Formula & Space group & System & Method & Remark & Result \\
\hline
rutile SnO2 & P42/mnm & Mo on Sn's site, charge +1, spin 1/2, about D2h symmetry, nucleus: O with 1 Mo at 1.99 Å and 2 Sn at 2.10 to 2.11 Å, 1.99 Å from the atom with the most spin, mean of 4 alike & HSE06 & - & principal component of A(¹⁷O) with the smallest absolute value -3.75 MHz; ¹⁷O principal hyperfine coupling constant (middle by magnitude) 4.81 MHz; ¹⁷O A-tensor eigenvalue of largest magnitude 8.68 MHz; core correction A$_{1c}$ to the ¹⁷O Fermi-contact hyperfine coupling -0.77 MHz \\
bare h-La$_{2}$O$_{3}$(0001) & - & Si atom (in C3H9Si; bonded to 3 C, and to O of the surface) of reacted SiHMe3 (split into C3H9Si (on O) and H (on La)), coverage 0.83 per nm² & PBEsol ΔSCF on r2SCAN+rVV10 geometries & its lab check passed, but had no case like this; other products may be lower; a little less sure, as it converged slowly & E$_{B}$(Si 2p3/2) (adsorbate-free surface E$_{vac}$ = 0, calibrated to one experimental line) 105.36 eV \\
MgZnO$_{2}$ & Pmc2$_{1}$ & Ce replacing Mg (Ce$_\text{Mg}$), an ordered alloy & HSE06 & - & minimum Ce–O interatomic distance in charge state +2 2.08 Å; Ce off-site displacement, q = +2 0.14 Å; minimum Ce–O interatomic distance in charge state +1 2.22 Å; Ce off-site displacement, q = +1 0.07 Å \\
amorphous In-Ga mixed oxide with a molar In-to-Ga ratio of 1:2 & - & O atom (bonded to 2 In and 1 Ga; 1.65 Å from the defect) at interstitial H (charge +1; as a hydroxyl; nearest metals Ga at 2.3 Å, Ga at 2.4 Å, In at 2.5 Å, Ga at 3.0 Å and In at 3.0 Å) & LAK on r2SCAN geometries & such values missed their lab check; a learned potential made the glass & C_Q (e²qQ/h) of ¹⁷O -3.44 MHz \\
single Sb adatom on bare Ti-terminated TiN(111) & - & - & transition-state theory on RPBE with rev-vdW-DF2's prefactor & the same calculation in r2SCAN+rVV10 missed its lab check on barriers; the program warned about an electronic state; the slab's magnetism may be an artefact; only a scale, as the barrier is under 3 kT & hopping rate per path in the easiest direction at 100 °C 6.9e+10 s⁻¹; hopping rate per path in the easiest direction at 250 °C 1.6e+11 s⁻¹; hopping rate per path in the easiest direction at 400 °C 2.5e+11 s⁻¹ \\
interstitial oxygen near the interface of an Al$_{2}$O$_{3}$ layer on Ga-terminated GaAs(001) & - & 0.7 Å into the GaAs from interface 2, the lower cation-terminated (001) face of GaAs against Al2O3, bonded to 4 Al at charge 0, bonded to 2 Al at charge -2 & HISS & one site in one model; the defect moves or rebonds away from this site; its depth differs with its charge; the same calculation in HSE06 missed its lab check & thermodynamic charge transition level ε(0/-2) referenced to the GaAs valence band maximum 1.00 eV \\
elementary step RuCl4(ads) → RuCl3(ads) + Cl(ads) on CsCl-structured RuSi(110) terminated by both Ru and Si, at Ru precoverage of 16.5 nm⁻² & - & 0.97 nm² cell & harmonic transition-state theory on r2SCAN+rVV10//rev-vdW-DF2 & the same calculation in rev-vdW-DF2 missed its lab check on clean surfaces' barriers; the program warned about an electronic state; an adsorbed state may be short-lived; it may split as it lands; may be too fast, as any rise to the separated fragments isn't counted; may be bound too weakly, as this method favours another spin & log10 of the forward rate constant in s⁻¹ at 200 °C 12.0; log10 of the forward rate constant in s⁻¹ at 300 °C 12.2; log10 of the forward rate constant in s⁻¹ at 400 °C 12.3 \\
the reaction MoCl5* + SiCl3* → MoCl4* + SiCl4* on Mo/Si-terminated tetragonal MoSi2(110) & - & - & harmonic transition-state theory on rev-vdW-DF2 & this method missed its lab check on barriers & log10 k$_{fwd}$ (s⁻¹ per site, unit coverages) at 200 °C 4.6; log10 k$_{fwd}$ (s⁻¹ per site, unit coverages) at 300 °C 6.1; log10 k$_{fwd}$ (s⁻¹ per site, unit coverages) at 400 °C 7.1; log10(k$_{rev}$/s⁻¹) at 300 °C, per site at unit coverages 5.1 \\
amorphous In-Zn mixed oxide with a molar In-to-Zn ratio of 2:1 & - & Zn atom (bonded to 4 O at 1.90 to 2.00 Å), defect-free, quenched sample 3 & r2SCAN with semicore states & such values missed their lab check; a learned potential made the glass & ⁶⁷Zn quadrupole coupling constant (C_Q) 21.4 MHz \\
rutile-type TiO$_{2}$(110) fluorinated to 5.2 terminal F and 5.2 bridging F per square nanometer & - & etch step *TiF + HF(g) → *TiF-F + H (on 1 O) (HF splitting its H-F bond), 1.15 nm² cell & r2SCAN+rVV10 & not checked against measurements; sensitive to the slab's thickness; the surface is metastable, as it has a lower form & adsorption energy before reaction (negative if bound) -0.30 eV; reaction energy with the separated reactants as the zero of energy 0.62 eV \\
amorphous InGaZnO_x (In/Ga/Zn molar ratio 2/1/3) & - & O atom (bonded to 2 In, 1 Ga and 2 Zn; 3.19 Å from the defect) at an O vacancy with one H 2.6 Å away (charge -1; as H on metal; the missing O was bonded to 3 In and 1 Zn; the metals nearest to the vacant site are In at 1.8 Å, Zn at 2.3 Å, In at 2.3 Å, In at 2.6 Å and Zn at 2.8 Å) & LAK on r2SCAN geometries & such values missed their lab check; a learned potential made the glass; it may ionize in a larger cell; metals trap two of the electrons, and in HSE06 such forms are almost never as stable as charge +1 & C_Q (e²qQ/h) of ¹⁷O 1.29 MHz \\
F substitutional at the Te site of freestanding single-layer 2H-MoTe$_{2}$ & - & - & HSE06 & may be a broken-symmetry spin state; such sites, shapes and spins missed their lab check & total magnetic moment (spin only) in charge state -2 1 μ_B \\
SiCl$_{2}$OCH$_{3}$* → CH$_{3}$O* + SiCl$_{2}$* step on the Si-terminated ZrSi$_{2}$(021) slab (bulk axes ordered c < a < b) & - & - & harmonic transition-state theory on rev-vdW-DF2 & this method missed its lab check on barriers & log10 of the forward rate constant in s⁻¹ at 200 °C 2.9; log10 of the forward rate constant in s⁻¹ at 300 °C 4.5; log10 of the forward rate constant in s⁻¹ at 400 °C 5.7; log10(k$_{rev}$/s⁻¹) at 300 °C, per site at unit coverages 2.2 \\
Ga vacancy decorated with 3 H atoms near the Al$_{2}$O$_{3}$/GaN(0001) interface & - & 0.8 Å into the GaN from interface 1, the Ga face, (0001), of GaN against Al2O3 & HSE06 & one site in one model; the defect moves or rebonds away from this site & spin-only total magnetic moment of the supercell, charge state +3 1 μ_B; largest Hirshfeld atomic magnetic moment, on N, in charge state +3 0.63 μ_B \\
vacuum-separated ZrO$_{2}$ (001) slab containing 6 cation layers and constructed from the monoclinic structure (space group P21/c) & - & 2×1 cell, bare, doped with 2 Lu for Zr and 1 O vacancy per 54 Å² cell, dopants in the outermost cation layer & one-shot HSE06 on r2SCAN+rVV10 orbitals and geometries & not checked against measurements & Lu substitution energy, bixbyite-structure Lu$_{2}$O$_{3}$ consumed and monoclinic ZrO$_{2}$ produced 0.197 eV per Lu \\
hydroxylated bixbyite In2O3(111), with 3.4 bridging OH per nm² & - & reaction O-H* + SiH2(NEt2)2 → O-SiH2(NEt2)* + HNEt2 (first ligand exchange), 1.78 nm² cell & r2SCAN+rVV10 & not checked against measurements; a more strongly bound state lies off this path & adsorption energy before reaction (negative if bound) -1.32 eV \\